| crystal | case | functional | remark | stretched B-O bond length in the TS geometry (bond breaking) [angstrom] | transition-state imaginary-mode wavenumber with immobile slab atoms, sign dropped [1/cm] | total net Bader charge of the adsorbed species in the TS geometry [e] | ZPE correction to the forward barrier [eV] |
|---|---|---|---|---|---|---|---|
| the reaction BO* → B* + O* on Si-terminated tetragonal WSi2(112) | - | rev-vdW-DF2 | the surface itself rearranges; a lower path, on which other bonds change too, may exist; the barrier may be too low, as DFT didn't follow the whole path | 2.19 | 262 | -2.58 | -0.05 |
| reaction BOCH(CH2N(CH3)2)(CH3)* → dmap* + B* on Cu(111) | dmap: 1-dimethylamino-2-propoxide | rev-vdW-DF2 | - | 2.27 | 133 | -0.47 | -0.05 |